We ran DFT (r2SCAN) on Nb3AuC2 (P63/mmc) and found that its closest Nb–C contact distance is 2.14 Å and its closest Nb–Au contact distance is 2.91 Å. We ran DFT (r2SCAN) on MgWO₄ (Pbcn, No. 60) and found that its closest W–O contact distance is 1.81 Å and its closest Mg–O contact distance is 2.06 Å. When Ca₄Zn₃Si (Pmm2, No. 25) is calculated with DFT (r2SCAN), the closest Zn–Si contact distance is 2.52 Å, the distance between nearest zinc atoms is 2.52 Å, the closest Ca–Zn contact distance is 3.08 Å and the closest Ca–Si contact distance is 3.13 Å. We ran DFT (r2SCAN) on LaNi₂Zn (R3̄m, No. 166) and found that its closest Ni–Zn contact distance is 2.45 Å and its closest La–Ni contact distance is 2.75 Å. We ran r2SCAN+rVV10 on C₁₆H₁₃ClFN₃O₂S (P1̄, No. 2) and found that its closest C–H contact distance is 1.08 Å, its closest C–N contact distance is 1.29 Å, its closest C–F contact distance is 1.35 Å, its distance between nearest carbon atoms is 1.38 Å, its closest O–S contact distance is 1.43 Å and its closest C–Cl contact distance is 1.78 Å. When SrPt5Si2 (Immm) is calculated with DFT (r2SCAN), the closest Pt–Si contact distance is 2.37 Å and the closest Sr–Si contact distance is 3.22 Å. We ran DFT (r2SCAN) on Mg₄Pt₂Au (R3̄m, No. 166) and found that its closest Mg–Pt contact distance is 2.66 Å and its closest Mg–Au contact distance is 2.79 Å. When Sr2Y2Cu2O7 (Ima2) is calculated with DFT (r2SCAN), the closest Cu–O contact distance is 1.90 Å, the closest Y–O contact distance is 2.15 Å and the closest Sr–O contact distance is 2.59 Å. When TlBiSnTe₃ (P2₁/m, No. 11) is calculated with r2SCAN+rVV10, the closest Sn–Te contact distance is 2.95 Å, the closest Bi–Te contact distance is 3.07 Å and the closest Tl–Te contact distance is 3.36 Å. We ran r2SCAN+U on Ni₃(SeO₃)₃·H₂O (P1̄, No. 2) and found that its closest H–O contact distance is 0.97 Å, its closest Se–O contact distance is 1.67 Å and its closest Ni–O contact distance is 1.99 Å. When La2MoMnSi2C (Cm) is calculated with DFT (r2SCAN), the closest Mo–C contact distance is 1.92 Å, the closest Mn–C contact distance is 2.01 Å, the closest Mn–Si contact distance is 2.48 Å and the closest La–C contact distance is 2.76 Å. We ran DFT (r2SCAN) on Ca₃Ag₈Ga₃ (Immm, No. 71) and found that its closest Ag–Ga contact distance is 2.63 Å and its closest Ca–Ag contact distance is 3.20 Å.